Calculated properties

Crystal & Space group & Case & Functional & Remark & Result \\
\hline
tetragonal TiSrO3 & - & Ni atom occupying a Ti lattice site, charge -2, spin 1, about C4h symmetry, nucleus: O with 1 Ti at 1.82 Å, 1 Ni at 2.04 Å and 4 Sr at 2.70 to 2.76 Å, 2.04 Å from the atom with the most spin, mean of 6 alike & hybrid DFT (HSE06) & some of the distortion may be the host's own & isotropic hyperfine interaction with the oxygen-17 nucleus -24.6 MHz; ¹⁷O dipolar hyperfine coupling T (A∥ = a_iso + 2T) -3.69 MHz; ¹⁷O CQ -1.03 MHz; asymmetry parameter of the electric-field-gradient (EFG) tensor 0.02; atomic spin population (Voronoi partitioning) 0.034 electrons; net s-electron spin within the atom's projector augmented-wave sphere 0.006 electrons \\
amorphous InGaZnO_x (In/Ga/Zn molar ratio 1/3/2) & - & O atom (bonded to 1 In, 1 Ga and 2 Zn; 3.12 Å from the defect) at an O vacancy (charge 0; the missing O was bonded to 1 In and 2 Ga; nearest metals Ga at 1.6 Å, Ga at 1.8 Å, In at 2.5 Å, Ga at 3.0 Å and Zn at 3.2 Å) & HSE06 on r²SCAN geometries & such values missed their lab check; a learned potential made the glass & C_Q (e²qQ/h) of ¹⁷O 2.93 MHz \\
H interstitial near the m-ZrO2(001)/a-SiO2 interface & - & 0.1 Å inside a-SiO2 from interface 1, coordinated by 1 O (q = +1) or by 1 Si and 1 Zr (q = -1) & hybrid DFT (HSE06) & one site in one model; the H stays a proton, with its electrons on the stack's own atoms; a charge may be bound only by the small cell; this method missed its lab check & isotropic 91Zr hyperfine parameter at the most spin-polarized atom in charge state 0 54.8 MHz \\
ordered Hf0.5Zr0.5O2 & #7 & pair made of a La atom occupying a Hf lattice site and a C atom occupying an O lattice site, polar orthorhombic phase, Hf and Zr in alternate (001) planes, charge 0, spin 1/2, on the O site with 2 Hf and 2 Zr at a mean 2.19 Å, about C1 symmetry, nucleus: Zr with 7 O at 2.00 to 2.58 Å and 1 C at 2.15 Å, 2.15 Å from the atom with the most spin & hybrid DFT (HSE06) & this charge is never the stable one & atomic spin population (Voronoi partitioning) 0.002 electrons; net s-electron spin within the atom's projector augmented-wave sphere -0.002 electrons; Nd↑ − Nd↓ in the atom's PAW sphere -0.001 electrons \\
InP & #216 & lattice In atom given an initial recoil energy, primary knock-on atom with 4 bonds to phosphorus, 0 K simulation cell of 144 atoms, launched roughly 3° off [-1-1-1] and 68° from head-on toward a bonded neighbor, launch line passing 2.2 Å from the phosphorus atom 4.4 Å ahead & r²SCAN molecular dynamics & not checked against measurements; may be off, as a trajectory didn't conserve energy well; from the kinematics of one head-on collision with a free atom & minimum xenon ion kinetic energy to reach the recoil threshold for any stable defect 10.4 eV; electron beam energy threshold for any lasting displacement damage 393 keV \\
the gas-phase protolysis Al(C2H5)3 + CH3SH → Al(C2H5)2(CH3S) + C2H6 & - & - & ωB97X-D3(BJ) & - & change in entropy from reactants to products at 298 K and 1 bar -11.7 J/(mol K); reaction zero-point energy change ΔE_ZPE 10.3 kJ mol⁻¹ \\
one Mn adatom on the W(110) surface biaxially compressed by 3% & - & - & r²SCAN+rVV10 & - & shortest interatomic distance to W at the top of the lowest hopping barrier 2.58 Å; height above the topmost atom of the clean surface at the saddle point of the lowest-barrier hop 2.19 Å; Bader charge at the saddle point for the most favorable hop 0.38 e; magnitude of the adatom's Hirshfeld spin moment at the transition state of the lowest-barrier hop 4.37 Bohr magnetons \\
a-InGaO (In:Ga = 1:2) & - & O atom (bonded to 2 In and 2 Ga; 3.27 Å from the defect) at an O vacancy (charge +2; the missing O was bonded to 3 Ga; nearest metals Ga at 2.0 Å, Ga at 2.1 Å, Ga at 2.2 Å, In at 3.2 Å and Ga at 3.7 Å) & DFT (r2SCAN) & not checked against measurements; a learned potential made the glass; includes a lasting rearrangement of the glass; without the cell's charged background, about 0.2 eV higher per unit of positive charge; with the core hole its sign may differ & initial-state O 1s core-level binding energy shift relative to the O average in the defect-free film 1.03 eV; initial-state O 1s core-level binding energy shift relative to the same atom in the defect-free structure 0.13 eV \\
Co_6 on the (101) surface of α-cristobalite SiO2 bearing 4.9 Cl atoms per nm² & - & most stable cluster geometry obtained, surface reaction not included & r²SCAN+rVV10 & this method missed its lab check; rests on an intact structure that is metastable against reacting with the surface; the reference is hcp Co, though this method puts fcc lower & energy per metal atom referenced to the bulk phase of the metal 2.34 eV \\
Y-doped anatase TiO2 with 2 Y substituting for Ti and 1 oxygen vacancy per 24 formula units & - & most favorable arrangement found, cell and ions relaxed, space group Pm, axes referred to ideal anatase, a ≤ b & r²SCAN+rVV10 & not checked against measurements; the cell is polar, so this may be a frozen ferroelectric's response; includes local shifts around the defects & ionic polarisation using formal charges 1.8 μC/cm² \\
reaction Al(CH3)* → Al* + CH3* on Al/Ni-terminated NiAl(110) precovered with 5.3 Al(CH3) per nm² & - & 0.94 nm² surface supercell & optB88-vdW//rev-vdW-DF2 & the same calculation in rev-vdW-DF2 missed its lab check on clean surfaces' barriers & forward barrier Ea,fwd, referenced to the adsorbed reactant 1.71 eV; reverse barrier height, Eb,rev, from products at infinite separation on the surface 0.42 eV; ΔETS relative to the clean surface (gas-phase reference for both) 0.17 eV \\
AlTiN2 & #141 & Mg atom occupying a Ti lattice site, ordered alloy & PBEsol on r²SCAN geometries & not checked against measurements & solution energy of Mg relative to bulk Mg and bulk Ti 1.24 eV \\